Computed values

- molybdenum (Im-3m), W dissolved: RPBE on r2SCAN geometries (remark: the same calculation in r2SCAN missed its lab check on differences between solutes) equilibrium vacancy-mechanism diffusion activation energy Q, measured from its lowest-energy site 4.23 eV
- rhodium metal (Fm-3m), Hf dissolved: RPBE on r2SCAN geometries (remark: the same calculation in r2SCAN missed its lab check on differences between solutes) equilibrium vacancy-mechanism diffusion activation energy Q, measured from its lowest-energy site 3.29 eV
- Ti (P63/mmc), dissolved Mo: RPBE on r2SCAN geometries (remark: the same calculation in r2SCAN missed its lab check on differences between solutes; this route is in doubt) equilibrium vacancy-mechanism diffusion activation energy Q, measured from its lowest-energy site 2.35 eV
- zirconium (P6₃/mmc), W dissolved: r2SCAN (remark: this method missed its lab check on differences between solutes) equilibrium vacancy-mechanism diffusion activation energy Q, measured from its lowest-energy site 2.98 eV
- copper (Fm-3m), Ir dissolved: PBEsol on r2SCAN geometries (remark: the same calculation in r2SCAN missed its lab check on differences between solutes) equilibrium vacancy-mechanism diffusion activation energy Q, measured from its lowest-energy site 2.77 eV
- tungsten (Im-3m), Al dissolved: r2SCAN (remark: this method missed its lab check on differences between solutes) equilibrium vacancy-mechanism diffusion activation energy Q, measured from its lowest-energy site 5.49 eV
- tantalum (Im-3m), Ag dissolved: r2SCAN (remark: this method missed its lab check on differences between solutes) equilibrium vacancy-mechanism diffusion activation energy Q, measured from its lowest-energy site 4.04 eV
- osmium (P6₃/mmc), Al dissolved: r2SCAN (remark: this method missed its lab check on differences between solutes) equilibrium vacancy-mechanism diffusion activation energy Q, measured from its lowest-energy site 5.94 eV
- ruthenium (P6₃/mmc), Na dissolved: r2SCAN (remark: this method missed its lab check on differences between solutes) equilibrium vacancy-mechanism diffusion activation energy Q, measured from its lowest-energy site 4.55 eV
- iridium (Fm-3m), Fe dissolved: r2SCAN (remark: this method missed its lab check on differences between solutes) equilibrium vacancy-mechanism diffusion activation energy Q, measured from its lowest-energy site 4.12 eV
- niobium (Im-3m), Mo dissolved: PBEsol on r2SCAN geometries (remark: the same calculation in r2SCAN missed its lab check on differences between solutes) equilibrium vacancy-mechanism diffusion activation energy Q, measured from its lowest-energy site 4.01 eV